{"compound": "ordered HfZrMo0.75W0.25Ir", "space_group": "P-43m", "system": "+1.5% (001) biaxial strain", "method": "AM05", "theoretical VBM–CBM gap [eV]": 0.00}
{"compound": "ScSeCl7", "space_group": "P1", "method": "rev-vdW-DF2", "formation energy per atom [eV atom⁻¹]": -1.22}